We ran HSE06+D3 on Al$_{2}$S$_{2}$ClBr (Cm, monoclinic) and found that its calculated energy band gap is 4.5 eV.
We ran MS0 on Ba$_{3}$SrPb$_{2}$S$_{8}$ (C2, monoclinic) and found that its heat of formation is -1.4 eV atom⁻¹.
When AuGeP (P3m1) is calculated with r²SCAN, the heat of formation is 0.1 eV atom⁻¹.
When HfMnAu$_{4}$ (P4/mmm, tetragonal) is calculated with MACE-MPA-0 (machine-learned potential), the average volume per atom is 18 Å³ per atom.
We ran PBEsol on strontium zinc oxide (Cmcm, orthorhombic) (constrained to the BaZnO$_{2}$ lattice) and found that its lowest zone-centre optic mode frequency (negative when imaginary) is 11.89 cm^-1, its average high-frequency dielectric constant is 4.424 and its direction-averaged n(0) is 2.103.
When Mg$_{3}$Sc$_{6}$HfTi$_{2}$ (Cmmm, orthorhombic) is calculated with PBEsol (remark: doubtful: it relaxed to a cell whose proportions differ from the given one's by over 8%), the average volume per atom is 22 Å³ per atom.
When ordered Sn$_{0.375}$Si$_{0.125}$Ge$_{0.5}$ (R3m, rhombohedral) is calculated with r2SCAN+SOC, the density of states within about 0.2 eV of the Fermi energy is 0.108 states/eV per atom.
When GdYIr$_{3}$Ga (R3m, rhombohedral) (pressurized to 12 GPa) is calculated with HSE06, the density of states within about 0.2 eV of the Fermi energy is 0.334 states/eV per atom, the DOS spin polarization near E$_{F}$ is 7.47 % and the largest on-site spin moment is 7.089 μB.
When AsTe$_{2}$ (C2/m, monoclinic) (+3% shear, axes [001] and [010]) is calculated with r²SCAN, the strain-induced change in total energy is 0.879 meV atom⁻¹ and the τ$_{shear}$ is 0.288 GPa.
We ran r2SCAN+SOC on HfW$_{2}$Si$_{2}$C$_{5}$ (R3m, rhombohedral) and found that its average volume per atom is 12 Å³ per atom.
We ran HSE12s on ScAg$_{2}$GaS$_{4}$ (I$\bar{4}$, tetragonal) and found that its calculated smallest direct gap is 3.244 eV, its directional harmonic mean hole mass ⟨1/m$_{h}$*⟩⁻¹ is 2.217 mₑ, its VRH shear modulus G is 15.79 GPa, its VRH Young's modulus is 43.54 GPa, its C11 is 72.15 GPa and its C12 is 51.66 GPa.
We ran PET-OMat-S (machine-learned potential) on LaCuAgGe$_{2}$ (I$\bar{4}$m2, tetragonal) and found that its VRH shear modulus G is 45.53 GPa, its VRH Young's modulus is 115.9 GPa, its C11 is 142.3 GPa, its C12 is 47.87 GPa, its C13 is 61.57 GPa and its C33 is 137.8 GPa.
We ran HSE06+D3 on BiSCl (P21/m) and found that its average Cl-site bond length (3 nearest neighbors) is 2.966 Å.
We ran r²SCAN on ordered MgS$_{0.5}$Se$_{0.5}$ (P$\bar{4}$m2, tetragonal) (biaxial ε$_{∥}$ = +1.5%, (100) plane) (remark: without LO-TO splitting) and found that its highest phonon wavenumber at q = 0 (without LO–TO splitting) is 331 cm^-1.
We ran PET-OMat-S (machine-learned potential) on ordered Zr$_{0.5}$Ti$_{0.5}$V$_{2}$ (F$\bar{4}$3m, cubic) and found that its average volume per atom is 16 Å³ per atom.
When Sn$_{3}$S$_{4}$Se$_{2}$ (P3m1, trigonal) is calculated with LDA, the directional harmonic mean hole mass ⟨1/m$_{h}$*⟩⁻¹ is 1.190 mₑ.
We ran PET-MAD-S 1.6 (machine-learned potential) on Ti$_{3}$Ge$_{5}$As (C2, monoclinic) (remark: without LO-TO splitting) and found that its highest phonon wavenumber at q = 0 (without LO–TO splitting) is 279 cm^-1.
We ran r2SCAN+D3(BJ) on Bi2Sb2SSeTe4 (Cm) and found that its calculated energy band gap is 0.6 eV.
When LiZrRhPb (F$\bar{4}$3m, cubic) is calculated with RPA@r2SCAN, the heat of formation is -0.6 eV atom⁻¹.
We ran PBEsol on Ba2YSbO6 (R-3) (remark: doubtful) and found that its directional harmonic mean hole mass ⟨1/m$_{h}$*⟩⁻¹ is 1.348 mₑ.
When Mo2RhNi (Pmmm) is calculated with PBEsol, the B$_{0}$ is 279 GPa.
We ran LDA on SrNiSeO$_{6}$ (P312, trigonal) (constrained to the SrNiTeO$_{6}$ lattice) and found that its lowest zone-centre optic mode frequency (negative when imaginary) is 116.1 cm^-1.
We ran WC on MgZnGeO$_{4}$ (Imma, orthorhombic) (remark: doubtful) and found that its directional harmonic mean hole mass ⟨1/m$_{h}$*⟩⁻¹ is 1.353 mₑ.
We ran PBEsol on Y$_{2}$Fe$_{4}$SnSi$_{3}$ (Amm2, orthorhombic) (remark: doubtful: it relaxed to a cell whose proportions differ from the given one's by over 8%; without LO-TO splitting) and found that its highest phonon wavenumber at q = 0 (without LO–TO splitting) is 429 cm^-1.
When fluorite-type cobalt disilicide (+6.75% shear, axes [110] and [001]) is calculated with HSE06, the density of states within about 0.2 eV of the Fermi energy is 0.268 states/eV per atom, the mean Fermi speed is 9.269 10⁵ m/s, the strain-induced change in total energy is 17.25 meV atom⁻¹ and the τ$_{shear}$ is 6.189 GPa.
When MgPb$_{5}$SSe$_{5}$ (P2/m, monoclinic) (+4.5% biaxial strain parallel to (001), zero out-of-plane strain) is calculated with PBEsol, the strain-induced change in total energy is 36.43 meV atom⁻¹ and the average in-plane stress (σ$_{xx}$ + σ$_{yy}$)/2 (tensile > 0) is 4.290 GPa.
We ran HSE06 on CdRh2Al (Fm-3m) and found that its C44 is 78.77 GPa, its Hill-averaged Poisson ratio is 0.323, its polycrystalline longitudinal sound velocity is 5.378 km s⁻¹, its shear sound speed (polycrystalline) is 2.749 km s⁻¹ and its Θ$_{D}$ (elastic) is 374.3 K.
When Y$_{2}$RuPdZn (Imm2, orthorhombic) is calculated with HSEsol, the average volume per atom is 20 Å³ per atom.
When MoV$_{2}$B$_{6}$ (P6/mmm, hexagonal) is calculated with WC, the density of states within about 0.2 eV of the Fermi energy is 0.419 states/eV per atom.
We ran PBEsol on VPtGa$_{2}$ (P4/mmm, tetragonal) and found that its ρ × λ (directional average) is 10.83 10⁻¹⁶ Ω m², its product of resistivity and electron mean free path in the ab plane is 11.75 10⁻¹⁶ Ω m², its out-of-plane (c-axis) ρλ product is 9.367 10⁻¹⁶ Ω m², its Hill-averaged Poisson ratio is 0.373, its polycrystalline longitudinal sound velocity is 4.665 km s⁻¹ and its shear sound speed (polycrystalline) is 2.099 km s⁻¹.
When SnSi2Ge2O9 (C2) is calculated with r²SCAN (remark: doubtful), the directional harmonic mean hole mass ⟨1/m$_{h}$*⟩⁻¹ is 3.175 mₑ.
We ran HSE06 on ordered ZnS$_{0.5}$Te$_{0.5}$ (P3m1, trigonal) (+3% uniaxial deformation along [11$\bar{2}$0]) (remark: without LO-TO splitting) and found that its highest phonon wavenumber at q = 0 (without LO–TO splitting) is 324 cm^-1.